{"formula": "individual Co adatom on Cu(100) in the presence of 0.25 ML of coadsorbed S", "xc": "RPBE", "remark": "the same calculation in r2SCAN+rVV10 missed its lab check on metal adatoms; the added element's arrangement is assumed", "adsorption energy from the free atom (negative if bound) [eV]": -3.072}
{"formula": "a single Al adatom on Al(111) with Ag in a quarter of its top layer", "xc": "r2SCAN+rVV10", "remark": "this method missed its lab check on metal adatoms; the added element's arrangement is assumed", "adsorption energy from the free atom (negative if bound) [eV]": -2.722}